At the r2SCAN level, Pb3WO6 in R3 shows a calculated smallest valence-to-conduction band separation at the same k-point of 2.62 eV.
According to r2SCAN+rVV10, sodium copper fluoride (Na2CuF4) in P2_1/c has a calculated smallest valence-to-conduction band separation at the same k-point of 1.67 eV.